compound, symmetry, system, method, remark, "closest rhodium–phosphorus distance, charge state 0 [Å]", magnitude of the Rh displacement from its lattice site for defect charge 0 [Å], "closest rhodium–phosphorus distance, charge state -1 [Å]", magnitude of the Rh displacement from its lattice site for defect charge -1 [Å], "closest rhodium–phosphorus distance, charge state -2 [Å]", magnitude of the Rh displacement from its lattice site for defect charge -2 [Å]
InAl3P4, P-43m, "Rh on Al's site, an ordered alloy", DFT-r2SCAN, this charge state isn't settled, 2.32, 0.08, 2.31, 0.18, 2.34, 0.07